[r2SCAN+rVV10 with HSE06 band edges] chalcopyrite-type ZnSnSb2 (110)/chalcopyrite CuAlTe2 (110) heterostructure, coincidence cell 3 (remark: this method missed its lab check): Ev(ZnSnSb2) - Ev(CuAlTe2) = 0.74 eV, Ec(ZnSnSb2) - Ec(CuAlTe2) = -1.00 eV
[r2SCAN+rVV10 with HSE06 band edges] P63/mmc MoS2(0001) on C2/m AlWO4(20-1): Ev(MoS2) - Ev(AlWO4) = 1.68 eV, Ec(MoS2) - Ec(AlWO4) = 0.79 eV